Simulation summary

| formula | space group | method | energy relative to the R-3c structure [meV/atom] |
|---|---|---|---|
| CO2 | Cmce, No. 64 | r²SCAN+rVV10 | -1.72 |
| A-type Sc2O3 | - | DFT (LDA) | 62.66 |